cleavage of the Si–Si bond in the Si cluster model SiH(SiH$_3$)(OH)-SiH$_3$ by aqueous F⁻, extra explicit waters: 3, etchant: 1 M, mechanism: associative
functional: PBE0-D3(BJ)/SMD//B3LYP-D4
remark: this method missed its lab check; no saddle was found, so a constrained structure stands in for it
free energy of the second transition state (Si–Si bond breaking) with respect to the isolated reactants at 25 °C: 62.7 kJ/mol

InP in #216, Sn substituting for P at the (111) coherent twin boundary, ortho-twin, in the -1 charge state
functional: r2SCAN (VASP)
Q$_{Bader}$(Sn), site nearest the fault plane: -0.3 e
distance from Sn on the site closest to the fault plane to its nearest In neighbor: 2.694 Å
off-center displacement of Sn at the site closest to the fault plane: 0.00 Å
net atomic charge of Sn from Bader analysis, far from the fault: -0.3 e
minimum Sn–In distance far from the fault plane: 2.694 Å
distance of the Sn atom from its ideal site in the bulk-like region far from the fault: 0.00 Å

neutral Ga atom interacting with a neutral Ba atom in vacuum, lowest electronic state found, positive when Ba carries the partial positive charge
functional: scalar-relativistic r2SCAN
dipole moment with the atoms 2.2 Å apart: 7.39 D
dipole moment with the atoms 2.4 Å apart: 3.01 D
dipole moment with the atoms 2.6 Å apart: 4.11 D

the reaction CH3C(O)CH2O* + O* → CH2C(O)CH2O* + OH* on Cu(111)
functional: harmonic transition-state theory on optB88-vdW//rev-vdW-DF2
remark: the same calculation in rev-vdW-DF2 missed its lab check on barriers
log10 of the forward rate constant in s⁻¹ at 200 °C, per site at unit coverages: 9.1
log10 of the forward rate constant in s⁻¹ at 300 °C, per site at unit coverages: 9.5
log10 of the forward rate constant in s⁻¹ at 400 °C, per site at unit coverages: 9.8
log10(k$_{rev}$/s⁻¹) at 300 °C, per site at unit coverages: 9.8